Formula & Symmetry & Case & Method & Electron affinity [eV] \\
\hline
(100) Sr$_{2}$ZnNAs surface & P2$_{1}$/m & 19.5 Å film & HSE12s & 1.5 \\
TaTi$_{2}$O$_{6}$ (tantalum titanium oxide) & P4$_{2}$/mnm & (001)-oriented surface, 4.5 Å film & DFT (PBEsol) & 3.5 \\
(010) GaAl$_{4}$P$_{2}$Sb$_{3}$ surface & Cm & 6.2 Å film & r2SCAN meta-GGA & 4.9 \\
ScTiTaO$_{6}$ (scandium titanium tantalum oxide) & P4$_{2}$nm & (100)-oriented surface, 7.1 Å film & r2SCAN meta-GGA & 5.0 \\